Computed values

When Al2AsBP2 (I-4m2, No. 119) is calculated with DFT-r2SCAN, the a is 3.654 angstrom, the lattice parameter c is 16.24 angstrom, the ρ is 3.087 g cm⁻³, the nearest-neighbor distance averaged over all atoms is 2.236 angstrom, the minimum distance from P to its nearest neighbors is 2.121 angstrom and the largest P–ligand distance in the first coordination shell is 2.337 angstrom. We ran DFT-r2SCAN on γ-O7Si2Y2 and found that its lowest optical phonon frequency at Γ (imaginary shown as negative) is 67.88 1/cm, its orientationally averaged electronic relative permittivity εr,∞ is 3.088 and its directionally averaged long-wavelength refractive index is 1.757. Experimentally, O7Si2Y2 (phase not stated) has a refractive index of 1.744 (at 589 nm, greatest principal value).